First-principles data

When a surface Zn atom (bonded to 2 F and O, and to Cl of the adsorbate; 1.3 Å below the adsorbate-free surface's top heavy atom) beside reacted HCl (split into Cl (on Zn) and H (on O)) on wurtzite ZnO(10-10) fluorinated to 11.9 F/nm² (adsorbed at an areal density of 0.75/nm²) is calculated with r2SCAN+rVV10 (remark: the surface is metastable, as it has a lower form; other products may be lower), the shortest bond length Zn-F is 1.89 Å, the longest bond length Zn-F is 1.96 Å, the bond length Zn-O is 2.00 Å and the bond length Zn-Cl (to the adsorbate) is 2.28 Å.